Calculated properties

Bi_Pt in L12 Pt₃In (8.33% Bi-doped) was studied in DFT-r2SCAN, where its a equals 4.075 angstrom, its ⟨d⟩ from the doped site to its 12 NNs equals 2.938 angstrom and its ΔV/V (per-atom volumes) equals 4.559 %.